Within PET-OMat-S (machine-learned potential), Ga3InN4 in P-6m2, hexagonal is found to have a mean atomic volume of 12.6 A^3/atom.

Within PBE, SnMg3O4 in Cmmm, orthorhombic (lattice fixed to that of Mg3ZnO4) (remark: without LO-TO splitting) is found to have a top zone-centre optical mode of 674 cm⁻¹.

MgCdZn2Se4 in Cm was studied in GLLB-SC, where its effective mass of electrons equals 0.14 m_e.

wurtzite zinc(II) sulfide (initially wurtzite) was studied in PBEsol, where its calculated lowest direct band-gap energy E_dir equals 1.940 eV. Measurements on it find a band gap of 3.91 eV (2H, 2 K, gap at Gamma).

CdBeSi2P4 in I-4, tetragonal (at a pressure of 12 GPa) was studied in PET-OMat-S (machine-learned potential), where its mean atomic volume equals 17.1 A^3/atom.

Hg3SSeTe in P3m1, trigonal (+0.8% biaxial strain parallel to (0001)) was studied in Stillinger-Weber (force field), where its strain-induced change in total energy equals 0.895 meV per atom and its average in-plane stress (tensile positive) equals 0.619 GPa.

Ti6TaNbSi8 in Pmm2, orthorhombic was studied in PBE, where its N(E) within ~0.4 eV of EF equals 0.601 states/eV per atom.

Al2GaLuO6 in R3, rhombohedral was studied in SevenNet-0 (machine-learned potential), where its mean atomic volume equals 10.2 A^3/atom.